Simulation summary

Formula	Space group	System	Functional	Result
CoNi2Si6	P-3m1	-0.5% biaxial strain in the (0001) plane	GFN1-xTB (tight binding)	atomic volume 14.3 Å³/atom
GeSiO4	Cmmm	+4.5% shear strain between [001] and [010]	DFT-LDA	ε(0) 12.0
ordered SnS1.25Se0.75	P3m1	-1.5% (0001) biaxial strain	DFT-LDA	total energy per atom referenced to zero strain 4.926 meV per atom; mean biaxial stress (tension positive) -2.329 GPa
RuCo2TiSi8	Pmmm	-	r2SCAN meta-GGA	mass per unit volume 4.936 g/cm³; mean nearest-neighbor separation 2.348 Å; lattice constant a 3.797 Å; unit-cell parameter b 6.571 Å; unit-cell edge length c 6.626 Å; mean distance between the titanium site and the 8 closest atoms 2.643 Å